Computed values

Selenium at the aluminum position (Se_Al) in NiAs-type AlAs (1 out of 18) was studied in HSE06, where its density of states within about 0.4 eV of the Fermi level equals 0.158 states/eV per atom.
Within BEEF-vdW, vanadium at the titanium position in TiMo2Si2C5 in R3m (1 out of 4) is found to have a density of states within about 0.4 eV of the Fermi level of 0.385 states/eV per atom.
Within r²SCAN+SOC, Sr4AuZn3 in Pmm2 is found to have a density of states within about 0.4 eV of the Fermi level of 0.739 states/eV per atom.
Manganese at the titanium position (Mn_Ti) (site 1 of 2) in Ta3NbTi2C6 in P3m1 (1 out of 8) was studied in GGA-PBEsol, where its density of states within about 0.4 eV of the Fermi level equals 0.338 states/eV per atom, its spin polarisation near the Fermi level equals -2.64 %, its net spin moment of the cell equals 1.607 μB and its largest spin moment on one atom equals 1.852 μB.